We ran r2SCAN+rVV10 on monoclinic Cu2(OH)3Cl (tribasic copper chloride) (P2_1/m, monoclinic) and found that its magnetic moment per atom is 0.00 μB/atom.
When wurtzite BeTe (P63mc) is calculated with HSE06, the magnetic moment per atom is 0.00 μB/atom.
We ran DD-r2SCANH on orthorhombic Be2B2O5 (Ccc2, orthorhombic) and found that its calculated bandgap energy is 11.05 eV.
When IrSeBr (P63mc) is calculated with r²SCAN, the magnetic moment per atom is 0.00 μB/atom.
When rhombohedral NiF3 (nickel trifluoride) (R-3, rhombohedral) is calculated with r²SCAN, the crystal density is 4.52 g/cm^3 and the energy of cohesion is 3.77 eV per atom.
When tetragonal ZrNi2Si2 (I4/mmm, tetragonal) is calculated with PBE, the crystal density is 6.35 g/cm^3, the energy above the convex hull of competing phases is -51 meV atom⁻¹, the energy of cohesion is 5.79 eV per atom and the N(EF) is 0.56 per eV per atom.
We ran r²SCAN on Na6P4O10·4H2O (P-1) and found that its E_form is -1.77 eV per atom.
When tetragonal Ho2Pd3Sb2 (P-4m2, tetragonal) is calculated with r²SCAN, the crystal density is 10.07 g/cm^3 and the N(EF) is 0.165 per eV per atom.
We ran PBE on monoclinic LiMn2TeO6 (Pc, monoclinic) and found that its magnetic moment per atom is 0.00 μB/atom.
We ran PBE on tetragonal Ca2MgGe2 (P4/mbm, tetragonal) and found that its cell volume per atom is 24.4 Å³ per atom.
We ran r²SCAN on trigonal LiTlF4 (P3, trigonal) and found that its crystal density is 7.25 g/cm^3, its energy above the convex hull of competing phases is 61 meV atom⁻¹ and its energy of cohesion is 3.56 eV per atom.
When rhombohedral Ba2BiFeO6 (R-3m, rhombohedral) is calculated with r2SCAN+U, the crystal density is 7.07 g/cm^3 and the energy above the convex hull of competing phases is 48 meV atom⁻¹.
When rhombohedral Na3AlZrBr10 (R3m, rhombohedral) is calculated with HSE06, the calculated bandgap energy is 3.97 eV.
We ran PBE on hexagonal WP (tungsten phosphide) (P-6m2, hexagonal) and found that its E_form is -0.42 eV per atom.
When rock salt cesium chloride is calculated with r²SCAN, the shear modulus is 6 GPa and the Young modulus is 16 GPa. Measurements on CsCl (cubic, Pm-3m) find a shear modulus of 10 GPa (293 K, polycrystal average from single-crystal data) and a Young's modulus of 25 GPa (polycrystal, 293 K).
We ran r²SCAN on orthorhombic Ca3Ni4Si11 (Amm2, orthorhombic) and found that its E_form is -0.45 eV per atom.